Calculated properties

r²SCAN+rVV10 run on α-PbO2-type TiO2 with 4 V for Ti and 1 Ti vacancy in 12 formula units, lowest-energy config. found, stress σ = 0, s.g. P1 (remark: not checked against measurements; the α-PbO2-type cell's phonons weren't tested) finished: smallest of the lattice parameters a, b and c = 4.493 Å, intermediate unit-cell length = 4.847 Å, longest unit-cell edge = 5.499 Å, unit-cell volume per formula unit (V/Z) = 29.93 Å3, largest deviation of an atom from its ideal position = 0.37 Å
r²SCAN+rVV10 run on anatase TiO2 with 1 Dy for Ti and 1 interstitial H in 16 formula units, lowest arrangement found, stress-free, space group Pm (remark: not checked against measurements) finished: smallest of the lattice parameters a, b and c = 3.795 Å, intermediate unit-cell length = 3.799 Å, longest unit-cell edge = 9.723 Å, unit-cell volume per formula unit (V/Z) = 35.04 Å3, largest deviation of an atom from its ideal position = 0.56 Å
r²SCAN+rVV10 run on anatase TiO2 supercell of 16 formula units with 1 Sr and 2 Ta substituting for Ti, lowest-energy config. found, stress σ = 0, s.g. C2 (remark: not checked against measurements) finished: smallest of the lattice parameters a, b and c = 3.793 Å, intermediate unit-cell length = 3.793 Å, longest unit-cell edge = 10.101 Å, unit-cell volume per formula unit (V/Z) = 36.34 Å3, largest deviation of an atom from its ideal position = 0.72 Å
r²SCAN+rVV10 run on 24-formula-unit anatase TiO2 cell containing 2 Sc_Ti and 1 oxygen vacancy (V_O), lowest-energy configuration found, zero stress, space group Pmm2 (remark: not checked against measurements) finished: smallest of the lattice parameters a, b and c = 3.782 Å, intermediate unit-cell length = 3.786 Å, longest unit-cell edge = 9.659 Å, unit-cell volume per formula unit (V/Z) = 34.57 Å3, largest deviation of an atom from its ideal position = 0.44 Å